Simulation summary

According to BEEF-vdW, ordered MoTe$_{0.25}$S$_{0.25}$Se$_{1.5}$ (No. 8) has a formation energy of -0.61 eV/atom.
At the r2SCAN level, Sc$_{2}$S (No. 186) shows a formation energy of -1.41 eV/atom.
At the HSE06 level, ordered PdIn$_{0.5}$Al$_{0.5}$ (No. 194) (remark: doubtful: it includes the strain energy of another functional's geometry) shows a formation energy of -0.83 eV/atom.
According to PET-OMAD-S (machine-learned potential), Ti$_{4}$AgAl$_{3}$ (No. 47) has a formation energy of -0.29 eV/atom.
According to mBEEF, GaAlPN (No. 115) has a formation energy of -0.59 eV/atom.
According to r2SCAN, AuSnBi (No. 156) has a formation energy of -0.01 eV/atom.
At the SevenNet-l3i5 (machine-learned potential) level, Al$_{5}$Bi$_{2}$AsSe$_{3}$ (No. 25) shows a formation energy of -0.37 eV/atom.
In the lab, Sr3As2 (phase not stated) shows a formation enthalpy of -147.3 kcal/mol (298 K). At the PET-MAD-S 1.6 (machine-learned potential) level, Sr3As2 (P-3m1) (remark: doubtful: it relaxed to a cell whose proportions differ from the given one's by over 8%) shows a formation energy of -1.34 eV/atom.
At the r2SCAN level, NaKSe (No. 129) shows a formation energy of -1.09 eV/atom.
According to PET-MAD-S 1.6 (machine-learned potential), BaPb3Te4 (Cmmm) has a formation energy of -0.91 eV/atom.
According to MACE-MPA-0 (machine-learned potential), Cd4ZnSTe4 (Cm) has a formation energy of -0.51 eV/atom.
At the SevenNet-0 (machine-learned potential) level, ordered Ba$_{2}$Si$_{0.5}$Ge$_{0.5}$O$_{4}$ (No. 31) shows a formation energy of -2.77 eV/atom.
At the PBEsol level, Ag$_{2}$HgSbTe$_{4}$ (No. 121) shows a formation energy of 0.01 eV/atom.
At the BEEF-vdW level, ordered Mg$_{0.4}$Zn$_{0.6}$Se$_{0.2}$Te$_{0.8}$ (No. 160) (remark: doubtful: it includes the strain energy of another functional's geometry) shows a formation energy of -0.70 eV/atom.
At the mBEEF level, ordered Zr$_{0.5}$Ti$_{0.25}$Hf$_{0.25}$N (No. 139) (remark: doubtful: it includes the strain energy of another functional's geometry) shows a formation energy of -1.80 eV/atom.
According to r2SCAN, Y$_{2}$Co$_{2}$In (No. 71) has a formation energy of -0.28 eV/atom.
According to MACE-MPA-0 (machine-learned potential), ZnSiN2 (R3m) has a formation energy of -0.54 eV/atom.
At the PET-OMAD-S (machine-learned potential) level, CsCdZn$_{3}$As$_{3}$ (No. 25) shows a formation energy of -0.25 eV/atom.
At the PET-OMAD-S (machine-learned potential) level, Cs2TlCl5 (I4mm) shows a formation energy of -1.43 eV/atom.
At the r2SCAN level, NbTaW2Mo4 (P4/mmm) shows a formation energy of -0.13 eV/atom.
At the MACE-MPA-0+D3(BJ) (machine-learned potential) level, ordered VI$_{0.75}$Br$_{1.25}$ (No. 8) (remark: not the ground state) shows a formation energy of -0.90 eV/atom.
According to AM05, ordered Cd$_{0.2}$Hg$_{0.4}$Zn$_{0.4}$S (No. 160) (remark: doubtful: it includes the strain energy of another functional's geometry) has a formation energy of -0.44 eV/atom.
According to WC, HgInPTe (No. 160) has a formation energy of -0.14 eV/atom.
At the r2SCAN level, Au2Ag3 (Immm) shows a formation energy of -0.07 eV/atom.
According to r2SCAN+D3(BJ)-ATM, lutetium orthoniobate (No. 125) has a formation energy of -3.44 eV/atom.
According to BEEF-vdW, Ag2CoBr4 (I-42m) has a formation energy of -0.53 eV/atom.
At the MS-PBEl level, Hf2Nb2VN5 (P3m1) shows a formation energy of -1.11 eV/atom.
According to BLYP, SrCoO6I (P312) has a formation energy of -1.12 eV/atom.
According to PBEsol, MgCa2F6 (P-31m) has a formation energy of -3.69 eV/atom.
At the LDA level, CsSnP (R3m) shows a formation energy of -0.45 eV/atom.
At the vdW-DF3-opt2 level, Zr$_{2}$TiNbN$_{4}$ (No. 156) shows a formation energy of -1.74 eV/atom.
According to HSE06, Ti$_{6}$Ga$_{2}$C (No. 189) has a formation energy of -0.50 eV/atom.